DFT results

r2SCAN+U gives Ra2MnSiO6 (Pmc21) an energy of formation of -2.8 eV/atom.

r2SCAN+rVV10 predicts that FeNaS2 (P1, triclinic) has a net moment of 0.0 μB/atom.

r2SCAN+U gives olivine MnMgSiO4 a largest atomic moment of 4.24 μB, a magnetisation of 0.00 T and a lead of parallel spins over the best other order of -14 meV per magnetic atom.

r2SCAN+rVV10 predicts that CuTl2F4 (I4/mmm, tetragonal) has an energy of formation of -1.9 eV/atom.

r²SCAN predicts that Mn3Ca2Sb2O12 (R-3, rhombohedral) has an energy of formation of -2.2 eV/atom.

r2SCAN+rVV10 gives sulvanite Cu3NbSe4 (P-43m) a volume of 22 Å³/atom.

r2SCAN+rVV10 predicts that AgMn2Se3 (Cmc21) has an energy of formation of -0.6 eV/atom.

r2SCAN+rVV10 predicts that Nb2CsCl5 (I4mm, tetragonal) has an energy of formation of -1.2 eV/atom.